Computed values

At the PBEsol level, a Pt monomer on Ag(110) (remark: the same calculation in r2SCAN+rVV10 missed its lab check on barriers; the adatom is metastable, as it's lower once it enters or rearranges the surface) shows a hopping diffusion barrier in the second easiest direction of 2.019 eV and a barrier for exchange with a surface atom of 0.306 eV.
According to HSE06//r2SCAN+rVV10, a S adatom on bare InP(110) (remark: the same calculation in r2SCAN+rVV10 missed its lab check on barriers; probably depends on the cell's size) has a hopping diffusion barrier in the second easiest direction of 1.081 eV.
According to PBEsol, a lone Ni adatom on 1.5% biaxially compressed Cu(110) (remark: not checked against measurements) has a hopping diffusion barrier in the second easiest direction of 1.814 eV and a barrier for exchange with a surface atom of 0.308 eV.